Simulation summary

- amorphous InGaZnO₄ quenched at 270 K/ps, O atom (bonded to 1 In and 2 Ga at 1.84 to 2.12 Å), pristine structure from quench run 4: HSE06 on r2SCAN geometries (remark: such values missed their lab check; a learned potential made the glass) ¹⁷O quadrupolar coupling constant C_Q 5.34 MHz